## Na2Hg2OsO6 [C2/m]
r2SCAN shifted to the HSE06 gap results
calculated energy difference ΔE (absorption onset minus band gap): 0.13 eV
direct absorption onset at α = 10 μm⁻¹: 3.75 eV
direct absorption coefficient at 589 nm: 0.00 per μm
ideal solar cell efficiency for a 0.5 μm thick absorber with direct absorption only: 15.5 %

## PrSi₂P₆ [Cmc2₁]
r2SCAN shifted to the HSE06 gap results
remark: 4f levels left out
calculated energy difference ΔE (absorption onset minus band gap): 0.36 eV
direct absorption onset at α = 10 μm⁻¹: 2.44 eV
direct absorption coefficient at 589 nm: 2.8 per μm
ideal solar cell efficiency for a 0.5 μm thick absorber with direct absorption only: 25.0 %

## Na₂AgCuF₆ [P2₁/c]
r2SCAN shifted to the HSE06 gap results
calculated energy difference ΔE (absorption onset minus band gap): 0.07 eV
direct absorption onset at α = 10 μm⁻¹: 1.37 eV
direct absorption coefficient at 589 nm: 51 per μm
ideal solar cell efficiency for a 0.5 μm thick absorber with direct absorption only: 31.1 %

## Tl₃Ho₂TmSe₆ [C2/m]
r2SCAN+rVV10 shifted to the HSE06 gap results
remark: 4f levels left out
calculated energy difference ΔE (absorption onset minus band gap): 1.31 eV
direct absorption onset at α = 10 μm⁻¹: 3.41 eV
direct absorption coefficient at 589 nm: 0.00 per μm
ideal solar cell efficiency for a 0.5 μm thick absorber with direct absorption only: 3.1 %